Compound; Case; Theory; Remark; Result
amorphous HfO2 with 6.7 OH per nm²; reaction MoO2Br2 → MoO2Br* + Br*, 1.19 nm² cell, gas at 10 Pa; transition-state theory on rev-vdW-DF2//r²SCAN+rVV10; "this method missed its lab check on sticking probabilities; a lower path may exist; one patch of a glass that a learned potential made; other bonds change too; the saddle may be that of another motion; with estimated vibrations"; log10(k/s⁻¹) from the adsorbed state at 250 °C 7.9
an N vacancy near the interface of Al2SiO5 on GaN(0001); 1.5 Å into the GaN from interface 1, the Ga face, (0001), of GaN against Al2SiO5, total charge +2, reaction: H in the N vacancy → the vacancy + H on a nearby anion; r2SCAN; "one path at one site in one model; only H's modes are counted; not checked against measurements"; "ΔE_ZPE‡ (forward, H) -0.049 eV; ZPE correction to the forward barrier (D) -0.034 eV; ΔZPE‡_rev (H) -0.196 eV; ΔE_ZPE,rev (D) -0.138 eV; change in reaction energy due to zero-point energy, for hydrogen 0.147 eV; ΔE_ZPE (reaction, D) 0.104 eV"